Calculated properties

1. HfSe in F-43m, #216: SCAN (remark: doubtful: it includes the strain energy of another functional's geometry) energy relative to the P-6m2 structure 882.3 meV/atom
2. SeZr in P6_3mc, #186: r2SCAN-L energy relative to the P-6m2 structure 532.3 meV/atom
3. TeZr in P6_3mc, #186: HSE06 (remark: doubtful: it includes the strain energy of another functional's geometry) energy relative to the P-6m2 structure 619.8 meV/atom